DFT results

Q: What does r²SCAN+rVV10 give for Cs3LaCe2Te6 (C2/m)?
A: The conduction-band effective mass is 24.00 mₑ.

Task: estimate the r2SCAN result for HfAu2Zn (P63/mmc).
Answer: unscreened plasma energy of the conduction electrons 3.75 eV, minimum unscreened plasma energy over polarizations 2.89 eV, energy of the lowest plasmon mode 12.98 eV, solar absorptance α_s (opaque) 49 %, VLT (10 nm film) 28 % and hyperbolic window width 0.00 eV

Q: What does r²SCAN+U+rVV10 give for MoAg2TlBr8 (P-1, #2)?
A: The critical temperature for antiferromagnetic order is 10 K, the mean-field transition temperature T_MF is 15 K, the T_CW is -7.8 K, the magnon bandwidth W is 3.1 meV, the maximum spin wave speed c_max is 1.6 km/s and the slowest spin-wave velocity v_sw is 0.95 km/s.

Q: What does r2SCAN give for InCa2Si (Amm2, #38)?
A: The ΔE_f is -0.56 eV atom⁻¹.

Q: What does r²SCAN+rVV10 give for Bi2In3 (C2/c, #15)?
A: The reflectivity (450 nm) is 69 %, the reflectivity (550 nm) is 68 %, the reflectivity (633 nm) is 69 % and the reflectivity (650 nm) is 69 %.

Task: estimate the r2SCAN result for Er2B2O5Cl2 (Pbam, #55).
Answer: hole eff. mass (b direction) 9.0 mₑ and hole effective mass along [001] 26 mₑ

Q: What does r²SCAN+rVV10 shifted to the HSE06 gap give for C5H2F4N2 (P21/c)?
A: The long-wavelength limit of the optical refractive index n_∞ is 1.70, the ε_∞ is 2.90, the real refractive index (589 nm) is 1.75, the Δn(λ → ∞) is 0.482, the birefringence value (Δn) at λ = 589 nm is 0.543 and the V-number is 23.

Q: What does r²SCAN+rVV10 give for Sn3SrS4 (Pm, #6)?
A: The occupation n_5s per Sn atom is 1.8, the centroid of the occupied Sn 5s PDOS (E_VBM = 0) is -6.05 eV, the occupation n_5p per Sn atom is 1.8, the occupation n_3p per S atom is 4.8 and the centroid of the occupied S 3p PDOS (E_VBM = 0) is -3.25 eV.

Task: estimate the r2SCAN result for GaCo6La12 (Im-3, #204).
Answer: Co quadrupolar coupling constant C_Q (absolute value) 32.1 MHz, position of the highest-frequency peak in the cobalt NQR spectrum 6.88 MHz, zz component of the Ga electric-field-gradient tensor in its principal axis system -0.06 ×10²¹ V/m², EFG asymmetry (Ga) 0.02, Ga quadrupolar coupling constant C_Q (absolute value) 0.262 MHz and position of the highest-frequency peak in the gallium NQR spectrum 0.131 MHz

Q: What does r2SCAN give for AgZr2 (I4/mmm, #139)?
A: The average Bader volume per Zr atom is 19.1 Å^3 and the average Bader volume per Ag atom is 24.2 Å^3.

Q: What does r2SCAN give for PtPd5Sr4P6 (Immm, #71)?
A: The DOS(E_F) (with SOC) is 0.31 per eV per atom.

Task: estimate the r²SCAN+rVV10 result for PbBa3Br8 (I4/mmm, #139).
Answer: ΔE(VB1–VB2) 0.00 eV

Task: estimate the r2SCAN result for Ag3Zn7Ga (P3m1).
Answer: ⟨q_Bader⟩(Ag) -0.19 e, ⟨q_Bader⟩(Zn) 0.09 e and ⟨q_Bader⟩(Ga) -0.05 e

Q: What does r2SCAN give for Sr2Mg3GaSn4 (P-4m2)?
A: The unscreened plasma energy of the conduction electrons is 4.39 eV, the minimum unscreened plasma energy over polarizations is 0.55 eV, the energy of the lowest plasmon mode is 11.80 eV, the solar absorptance α_s (opaque) is 43 %, the VLT (10 nm film) is 21 % and the hyperbolic window width is 0.73 eV.

Q: What does HSE06 give for SrCmN2 (R-3m, #166)?
A: The calculated band gap E_g is 0.00 eV.

Task: estimate the r2SCAN result for AgSr4 (I4/m, #87).
Answer: shortest Sr–Ag bond length 3.43 Å